Calculated properties

| compound | symmetry | case | method | remark | substitution energy [eV] |
|---|---|---|---|---|---|
| scandium indium nitride Sc$_{2}$InN$_{3}$ | P$\bar{3}$m1 | point defect Al$_{\mathrm{In}}$, site fraction 1/6 | PBE | - | -2.4 |
| WMoS$_{2}$Te$_{2}$ | P3m1 | point defect Nb$_{\mathrm{W}}$, site fraction 1/4 | MACE-MPA-0 (machine-learned potential) | doubtful: it includes the strain energy of another functional's geometry | -0.8 |
| W$_{3}$MoS$_{4}$Se$_{4}$ | Pmm2 | point defect Sb$_{\mathrm{Se}}$ (site 1 of 2), site fraction 1/8 | rev-vdW-DF2 | - | 2.2 |
| Cu3Au-type TiPt$_{3}$ | - | point defect Ag$_{\mathrm{Pt}}$, site fraction 1/24 | MACE-MPA-0 (machine-learned potential) | - | 1.6 |
| monoclinic KO3Cl | P21/m | Se substituting for Cl, 1 in 8 | r2SCAN+D3(BJ)-ATM | - | -1.4 |
| Hg$_{2}$STe | P$\bar{4}$m2 | point defect P$_{\mathrm{S}}$, -0.5% (001) epitaxial strain, dopant fraction 1/8 | optB88-vdW | - | 1.2 |
| InGaN2 | P-4m2 | Co substituting for Ga, under -2% of biaxial strain in the (001) plane, 1 in 8 | PBEsol | doubtful: it includes the strain energy of another functional's geometry | 2.9 |
| GeSiS$_{4}$ | I$\bar{4}$ | point defect P$_{\mathrm{S}}$, site fraction 1/20 | PBEsol | - | 2.0 |